PBEsol gives TiO2 in the rutile structure with Dy on 2 of the Ti sites and 1 O site left vacant in 12 formula units (most stable configuration found, fully relaxed cell, P1 symmetry, parent rutile axes a ≤ b, monodomain response at 0 K and fixed strain) (remark: the same calculation in r2SCAN+rVV10 missed its lab check; the rutile cell is partly reconstructed; the rutile cell can't hold a distortion that may lower it; functionals disagree over twofold along one direction; the cell is polar, so this may be a frozen ferroelectric's response; undoped rutile TiO2 comes out much too soft) an orientationally averaged static dielectric constant of 45.2, a static dielectric tensor component ε_aa of 38.8, a static ε_r along b of 42.9 and a static ε_r along c of 53.8.
LAK on r²SCAN geometries predicts that an In atom (with a share of the trapped electrons; neighbours O at 2.10, 2.17 and 2.28 Å; nearest metal Ga at 2.66 Å; 1.72 Å from the defect) at an O vacancy holding one H (charge -1; as H on metal; the missing O was bonded to 1 In, 2 Ga and 1 Zn; nearest metals Ga at 1.3 Å, In at 1.7 Å, Zn at 2.7 Å, Ga at 3.1 Å and Zn at 3.3 Å) in amorphous In-Ga-Zn oxide (In:Ga:Zn = 2:1:3) (remark: such values missed their lab check, which had only other elements; a learned potential made the glass; metals trap two of the electrons, and in HSE06 such forms are almost never as stable as charge +1; the sign means little, as η is near 1) has a ¹¹⁵In quadrupolar coupling constant C_Q of -325 MHz and an EFG asymmetry parameter η of 0.89.